Computed values

InMe3 adsorbed on β-Si3N4(0001) with 6.0 F and 6.0 NH per nm², 0.67 intact molecules per nm² by HSE06-D3//r2SCAN+rVV10 (remark: not checked against measurements) => binding energy to the surface (negative if bound) -0.64 eV
the gas-phase ion-pair formation e⁻ + Mo(NtBu)2(NH2) → Mo(NtBu)2⁺ + NH2⁻ + e⁻ by ωB97M-V//ωB97X-D3(BJ) (remark: not checked against measurements) => thermochemical threshold Eth(0 K) 9.66 eV
scandium trialuminide [Pm-3m], Al-site B by PBEsol (remark: not checked against measurements) => defect formation energy relative to the lowest-energy B site at the Al-rich limit where a native defect becomes spontaneous 0.91 eV, defect formation energy relative to the lowest-energy B site at the Sc-rich limit where a native defect becomes spontaneous 0.07 eV, ΔEf relative to the most stable B site (midpoint chemical potentials) 0.49 eV
Si(100)-(2×1), with one Cl on each dimer atom, etch step (*Si)SiCl3 + Cl(g) → *Si• + SiCl4(g) (Cl• breaking the last Si-Si back bond; once the site has reacted with 2 Cl2), 1.18 nm² cell by r2SCAN+rVV10 (remark: this method missed its lab check on barriers; includes the strain of a crowded layer; semilocal DFT tends to lower or remove radicals' barriers; without the halogen atom's spin-orbit coupling) => transition-state energy vs. reactants at infinite separation 0.06 eV
moly disilicide, [1-10]-oriented step edge on the (110) face, C11b structure, unreconstructed, one layer high, from the vicinal (1 1 -1) surface with terraces 7.8 Å wide, second lowest-energy edge termination in PBEsol at midway chemical potentials, whose least coordinated atom is Si with 5 neighbours, stoichiometric, mean over the Si atoms with 8 neighbours within 3.13 Å by PBEsol => outward relaxation perpendicular to the vicinal surface relative to the bulk-terminated position -0.05 angstrom, mean bond-length relaxation (d − d_bulk)/d_bulk -0.9 %
a-In–Ga–Zn–O with cation ratio In:Ga:Zn = 2:1:1, O atom (bonded to 1 In, 1 Ga and 1 Zn at 1.83 to 2.09 Å), defect-free, melt-quenched sample 1 by LAK on r2SCAN geometries (remark: such values missed their lab check; a learned potential made the glass) => C_Q (e²qQ/h) of ¹⁷O 4.75 MHz
Si(001) 2×1 surface with the first layer replaced by Ge, without co-adsorbates, reaction In(CH3)2* → InCH3* + CH3* (decomposition of an adsorbed fragment; the group's CH3 moves to a surface Ge atom that is three or more bonds from its site, and its In atom bonds to a surface Ge atom that is two bonds from its site) at the two atoms of one dimer (Ge-In(CH3)2 and Ge-CH3), cell cross-section 2.36 nm² parallel to the surface by RPBE//r2SCAN+rVV10 (remark: r2SCAN+rVV10 missed its lab check on barriers; a state with two lone dangling bonds may have a lower, spin-polarized form) => activation energy 0.21 eV
Nb3Be2 [P4/mbm], (100) top surface, current along [001], single crystal with fully diffuse surfaces by r2SCAN + a Boltzmann size-effect model (remark: not checked against measurements; its bulk resistivity comes from a calculation that missed its lab check) => resistivity at 295 K for a film thickness of 5 nm 34.4 μΩ·cm, resistivity at 295 K for a film thickness of 10 nm 31.7 μΩ·cm, resistivity at 295 K for a film thickness of 20 nm 30.4 μΩ·cm
an isolated pair of neutral Ti and Se atoms, lowest electronic state found by scalar-relativistic r2SCAN => ε_HOMO(R = 2 Å) -4.58 eV
a-In–Ga–Zn–O with cation ratio In:Ga:Zn = 3:1:1, O atom (neighbours Ga at 1.87 Å (which has 5 O), In at 2.18 Å (5 O), In at 2.25 Å (6 O), In at 2.30 Å (5 O)), undefected host, quenched structure no. 3, broadening width 1 eV, energies corrected to reproduce the experimental peak in ZnO by LAK with a full core hole on r2SCAN geometries (remark: not checked against measurements; a learned potential made the glass) => X-ray absorption cross-section σ at O K-edge peak 1 of 3 1.12 Mb, peak absorption cross section at the oxygen K edge (2nd peak out of 3) 0.90 Mb, photoabsorption cross-section σ at the 3rd of 3 O K-edge peaks 0.35 Mb
gas-phase reaction Hf(NMe2)3(OtBu) → Hf(NMe2)2(OtBu) + NMe2 by r2SCAN-D4//PBE0-D3(BJ) (remark: not checked against measurements) => bond dissociation enthalpy, ΔH_298 362.6 kJ mol⁻¹
single-silanol-terminated (101) surface of α-cristobalite SiO2 with a hydroxyl density of 4.9 nm⁻², etch step (*O)Si(OH)3 + HCOOH(g) → *OH + Si(OCHO)(OH)3(g) (HCOOH breaking the last Si-O back bond; once the site has reacted with 2 H2O), computational cell spanning 1.63 nm² in the surface plane by r2SCAN+rVV10 (remark: so low a frequency is only rough) => transition-state imaginary frequency ν‡ (lower limit) 66 cm^-1
Sc2RuSi2 [C2/m], r2SCAN structure, axes b < c < a by HSE06 => ρλ (constant λ, from direction-averaged σ) 49.7 ×10⁻¹⁶ Ω m²
2H-molybdenum(IV) selenide, Se-site B by HSE06 => no-phonon line energy for electron trapping by the defect in charge state 0 1.19 eV, reorganisation energy λ for electron capture by a centre of charge 0 0.08 eV, average phonon energy ⟨ħω⟩ for electron trapping at a defect of charge 0 53 meV, S (Huang–Rhys, lower bound) for e⁻ capture at q = 0 1.6, classical barrier for nonradiative electron capture in the 0 charge state 3.61 eV, luminescence peak if a centre of charge 0 captures an electron radiatively 1.10 eV
the gas-phase dissociation HfCl4(thf)⁺ → HfCl4⁺ + THF, thf: tetrahydrofuran by ωB97M-V//ωB97X-D3(BJ) (remark: not checked against measurements) => dissociation energy (T = 0 K) 2.76 eV
wurtzite AlN [P63mc], vacancy of Al next to a vacancy of N, charge +3, spin 3/2, about Cs symmetry, nucleus: Al with 4 N at 1.89 to 1.90 Å, 2.84 Å from the atom with the most spin by r2SCAN on HSE06 geometries (remark: a state with opposed spins is lower; the ground state is unsure) => ²⁷Al quadrupolar coupling constant 1.05 MHz, N↑ − N↓ in the atom's Voronoi cell -0.003 electrons
amorphous InGaZnO4 generated with a cooling rate of 3 K/ps, In atom (bonded to 6 O; 3.61 Å from the defect) at an O vacancy (charge +2; the missing O was bonded to 2 Ga and 2 Zn; nearest metals Ga at 2.1 Å, Zn at 2.2 Å, Zn at 2.3 Å, Ga at 2.3 Å and In at 3.4 Å) by r2SCAN (remark: not checked against measurements; a learned potential made the glass; without the cell's charged background, about 0.2 eV higher per unit of positive charge; with the core hole its sign may differ) => In 1s binding energy shift in the initial-state approximation, relative to the In mean in the pristine film 0.46 eV, initial-state chemical shift of the In 1s XPS binding energy from the same atom's defect-free value 0.21 eV
an isolated pair of neutral Co and Nb atoms, lowest electronic state found, relative to the separate atoms by scalar-relativistic Hartree-Fock (remark: not checked against measurements) => energy relative to the separated atoms at R = 2 Å 2.670 eV
RhCl(CO)2_ad on the RhAl(110) facet terminated by both Al and Rh and already bearing H adatoms at an areal density of 11.9 nm⁻², 1.01 nm² of surface per periodic cell by rev-vdW-DF2 => rhodium–chlorine bond length in the adsorbate 2.48 angstrom
transition state of the gas-phase reaction Hf(CH3)2Cp2 + Si(NH2)4 → Hf(NHSi(NH2)3)(CH3)Cp2 + CH4, singlet path; second reactant: a molecular model of an amino group; surface modeled: silicon nitride by ωB97X-D3(BJ) => H···C separation in the nascent bond 1.42 angstrom, Mayer's bond order for the nascent hydrogen-carbon bond 0.45
clean CoSi2(111) surface with Si–Co–Si trilayer termination, O atom (in OS; bonded to S, and to Si of the surface) of reacted SOCl2 (split into OS (on Co and Si) and 2 × Cl (on Co and Si)), coverage = 0.91/nm2 by RPBE ΔSCF on r2SCAN+rVV10 geometries (remark: its lab check passed, but had no case like this; other products may be lower) => binding energy of the O 1s photoemission line (zero at the Fermi level, calibrated using one measured line) 530.82 eV
gaseous Mo(vinyl)F5, name: pentafluoro(vinyl)molybdenum by binary-encounter-Bethe (BEB) theory on Hartree-Fock orbitals with an ωB97M-V threshold (remark: not checked against measurements; Hartree-Fock's electronic state may differ from DFT's) => rate coefficient for ionization by electron impact (Maxwell–Boltzmann distribution, k_BT_e = 2 eV) 7.2e-17 m³/s, rate coefficient for ionization by electron impact (Maxwell–Boltzmann distribution, k_BT_e = 3 eV) 7.8e-16 m³/s, rate coefficient for ionization by electron impact (Maxwell–Boltzmann distribution, k_BT_e = 5 eV) 7.1e-15 m³/s, rate coefficient for ionization by electron impact (Maxwell–Boltzmann distribution, k_BT_e = 10 eV) 5.2e-14 m³/s
wurtzite AlN with Zn on 8.33% of the cation sites and Hf on 8.33% of the cation sites, (0001) film at 0% biaxial strain, one quasi-random Al40Zn4Hf4N48 cell, single domain by PBEsol (remark: the same calculation in r2SCAN+rVV10 missed its lab check) => piezoelectric strain coefficient d33,f of a clamped thin film, normal to the film plane 6.24 pm/V
Σ5 (001) twist grain boundary in bcc Ta by PBEsol+SOC + Landauer transport (remark: the same calculation in r2SCAN missed its lab check) => area-normalized resistance 1.19 fΩ m², electron reflection coefficient R (mean) 68.2 %, Landauer conductance divided by cross-sectional area 0.5728 ×10¹⁵ S/m²